Crystal	Case	Functional	Remark	E_B(Al 2p3/2) (E_F = 0, calibrated to one experimental line) [eV]	Aluminum 2p3/2 core-electron binding energy shift (ΔCEBE) from the same level in the substrate [eV]
bare Al(111) surface	surface Al atom (bonded to 4 Al, and to 2 N of the adsorbate; 0.5 Å above the adsorbate-free surface's top heavy atom) beside the adsorbed product of the step N2H4 → NH2* + NH2* (N2H4 dissociates at its N-N bond), adsorbed at an areal density of 0.91/nm²	PBEsol ΔSCF on r²SCAN+rVV10 geometries	its lab check passed, but had no case like this; the product may have lower forms	73.45	0.80